compound & case & functional & remark & C-centred 2p character of the orbital holding the additional electron in the structurally relaxed anion [%] & N-centred 2p character of the orbital holding the additional electron in the structurally relaxed anion [%] & Fe-centred 3d character of the orbital holding the additional electron in the structurally relaxed anion [%] & proportion of the additional electron's orbital in the relaxed negative ion not described by the free atoms' occupied shells [%] & r_rms of the extra electron's orbital in the relaxed anion [Å] \\
\hline
gaseous Fe(CO)3(py) & name: tricarbonyl(pyridine)iron & ωB97M-V//ωB97X-D3(BJ) & spin-contaminated & 68 & 19 & 8 & 4 & 2.2 \\